[ωB97X-D3(BJ)] gaseous Si(N(CH3)2)3: total dipole moment = 1.00 D
[PBEsol + Boltzmann transport with a constant mean free path] BaCdGe [P63/mmc], r2SCAN structure (remark: the same calculation in r2SCAN missed its lab check; the mean Hall coefficient's sign depends on the scattering that is assumed; so anisotropic that a polycrystal's value can lie far from the mean): low-field ordinary Hall constant at 295 K for a field applied along the a direction (positive if hole-like) = -44.8 ×10⁻¹⁰ m³/C, RH (ordinary, B → 0, B ∥ c, T = 295 K, negative if electron-like) = 13.7 ×10⁻¹⁰ m³/C, direction-averaged ordinary low-field Hall coefficient RH at 295 K (negative for electrons) = -25.3 ×10⁻¹⁰ m³/C
[DFT-HSE06] rutile MgF2 [P42/mnm], interstitial N (remark: the guest may have taken a host atom's site; this charge state isn't settled): shortest N–Mg bond length, q = -2 = 1.95 Å
[RPBE] the Σ9 (114)[1-10] symmetric tilt grain boundary in fluorite CoSi2 (remark: not checked against measurements; may include another fault beside the boundary; a lower structure may exist): work of separation, W_sep = 2.67 J/m2